compound; symmetry; system; functional; result
α-diplatinum silicide; -; ε_biax = +1% in the (001) plane; DFT-PBEsol; "density of states within about 0.2 eV of the Fermi energy 0.287 states/eV per atom; mean Fermi speed 9.163 10⁵ m/s; direction-averaged Drude plasma frequency 6.999 eV; ab-plane unscreened plasma frequency 5.969 eV; unscreened plasma frequency along c 8.701 eV; direction-averaged ρλ 10.85 10⁻¹⁶ Ω m²"
D022 NbAl3; I4/mmm; +1% uniaxial strain along [110]; optB88-vdW; density of states within about 0.2 eV of the Fermi energy 0.128 states/eV per atom